[transition-state theory on r2SCAN+rVV10] (2×1)-reconstructed Si(100) carrying one H on every dimer atom, etch step (*Ge)2(*SiH)SiF + HF(g) → (*Ge)2SiF2 + *SiH2 (HF breaking the Si-Si dimer bond; Ge in place of two of the site's Si neighbours), surface area of 1.18 nm² per cell (remark: this method missed its lab check on barriers): log10(rate/s⁻¹) per free site, from the gas at 1 Torr and 25 °C = -14.7, log10(rate/s⁻¹) per free site, from the gas at 1 Torr and 250 °C = -7.0, log10(rate/s⁻¹) per free site, from the gas at 1 Torr and 600 °C = -2.8, log10 of the surface reaction rate constant in s⁻¹ at 25 °C, from the adsorbed state = -10.9, log10 of the surface reaction rate constant in s⁻¹ at 250 °C, from the adsorbed state = -0.9, log10 of the surface reaction rate constant in s⁻¹ at 600 °C, from the adsorbed state = 4.4
[transition-state theory on r2SCAN+rVV10] amorphous-phase SiO₂, θ(F) = 4.1 nm⁻², ligand transfer F* + Hacac → acac* + HF, which hands acac to a top Si atom (originally bonded to 3 O and 1 F), surface area of 1.45 nm² per cell (remark: this method missed its lab check on barriers; a higher saddle may lie on the way; one patch of a glass that a learned potential made): log10(rate/s⁻¹) per free site, from the gas at 1 Torr and 150 °C = -5.2, log10(rate/s⁻¹) per free site, from the gas at 1 Torr and 250 °C = -4.3, log10(rate/s⁻¹) per free site, from the gas at 1 Torr and 350 °C = -3.7, log10 of the surface reaction rate constant in s⁻¹ at 150 °C, from the adsorbed state = -0.5, log10 of the surface reaction rate constant in s⁻¹ at 250 °C, from the adsorbed state = 1.8, log10 of the surface reaction rate constant in s⁻¹ at 350 °C, from the adsorbed state = 3.3